Computed values

a-Si0.4N0.4O0.2, Si-on-N antisite defect, site-averaged, EF at the VBM, chemical potentials referenced to elemental Si and molecular N2 by r2SCAN (remark: the same calculation in HSE06 failed its lab check in oxides; a learned potential made the glass; a lower structure may be missing) => formation energy E^f[X^q] at q = +2 4.99 eV, formation energy E^f[X^q] at q = +1 4.81 eV, formation energy E^f[X^q] at q = 0 5.99 eV, formation energy E^f[X^q] at q = -1 7.36 eV
amorphous Si37As33Se30 by r2SCAN+rVV10 (remark: a learned potential made the glass) => harmonic specific heat at 100 K 0.227 J/(g K), harmonic specific heat at 150 K 0.293 J/(g K), harmonic specific heat at 200 K 0.335 J/(g K), harmonic specific heat at 250 K 0.361 J/(g K), harmonic specific heat at 300 K 0.377 J/(g K), harmonic specific heat at 400 K 0.396 J/(g K)
amorphous Nb67W24Si9 oxide by r2SCAN+rVV10 (remark: a learned potential made the glass; the cells have voids) => longitudinal acoustic velocity 3.61 km s⁻¹, transverse sound velocity vt 2.09 km s⁻¹
a-Hf0.78Sc0.14Ta0.08O1.97 by r2SCAN with HSE06's shift (remark: a learned potential made the glass) => calculated Tauc optical gap 5.181 eV, n (λ = 633 nm) 2.122
amorphous Al65La35 oxide by r2SCAN (remark: a learned potential made the glass) => static k value 15.913
a-As0.5Te0.4Se0.1 by r2SCAN+rVV10 (remark: a learned potential made the glass) => average BEC of As 0.74 e, average BEC of Se -1.53 e, average BEC of Te -0.55 e
a-Ge38Sb22Te40 by r2SCAN+rVV10 (remark: a learned potential made the glass; this method failed its lab check; its conductivities tend to be low) => Allen–Feldman thermal conductivity κAF at T = 600 K 0.160 W m-1 K-1
amorphous Sb47Te29S24 by r2SCAN (remark: a learned potential made the glass) => static k value 39.571
amorphous Zr50Nb30La20 oxide by r2SCAN+rVV10 (remark: a learned potential made the glass) => amorphous limit of thermal conductivity (Cahill–Pohl) at 300 K 0.93 W m-1 K-1, Cahill–Pohl κ_min in the high-temperature limit 1.0 W m-1 K-1, longitudinal acoustic velocity 5.14 km s⁻¹, transverse sound velocity vt 2.68 km s⁻¹
a-Sb48Te52 by r2SCAN+rVV10 (remark: a learned potential made the glass) => mass per unit volume 5.86 g/cm³
a-Si0.54B0.21Al0.16Y0.09OxNy (N/(N+O) = 0.47) by r2SCAN+rVV10 (remark: a learned potential made the glass) => harmonic specific heat at 100 K 0.214 J/(g K), harmonic specific heat at 150 K 0.358 J/(g K), harmonic specific heat at 200 K 0.485 J/(g K), harmonic specific heat at 250 K 0.594 J/(g K), harmonic specific heat at 300 K 0.686 J/(g K), harmonic specific heat at 400 K 0.825 J/(g K)
amorphous Si72Al28 oxide by r2SCAN with HSE06's shift (remark: a learned potential made the glass) => calculated Tauc optical gap 6.621 eV, n (λ = 633 nm) 1.507